Simulation summary

## HfV₃Ga₂N₂ (P3m1), neutral Va_Ga center (next to 6 Ga, 3 Hf and 3 V), 32-atom cell, from the pure elements
PBEsol results
formation energy: 2.72 eV

## Ga₈PAs₄Sb₃ (Cm), neutral Sb_As center (site 2 of 4), 32-atom cell, from the pure elements
PET-MAD-S 1.6 (machine-learned potential) results
formation energy: 0.49 eV

## MgY₃Pd₄ (P4/mmm), neutral Pd_Mg center, 32-atom cell, from the pure elements
PET-MAD-S 1.6 (machine-learned potential) results
formation energy: 0.19 eV

## ordered MoP₀.₇₅As₁.₂₅ (Cm), neutral V_As center (site 5 of 5), 36-atom cell, from the pure elements
HSE06 results
remark: doubtful: it includes the strain energy of another functional's geometry
formation energy: 2.42 eV

## Mg7In2Ga (P3m1), neutral Mg vacancy (next to 3 Ga, 3 In and 8 Mg), 40-atom cell, from the pure elements
PBEsol results
formation energy: 0.00 eV

## TaZrS₄ (P2/m), neutral V_Zr center, 24-atom cell, from the pure elements
r2SCAN+D3(BJ) results
formation energy: 5.04 eV

## Hf2S3Se (Pm), neutral S interstitial, 24-atom cell, from the pure elements
r2SCAN+D3(BJ)-ATM results
formation energy: 1.40 eV

## ZnTe₂V₂O₁₀ (P-1), neutral Va_O center (site 1 of 5), 30-atom cell, from the pure elements
r2SCAN results
formation energy: 3.33 eV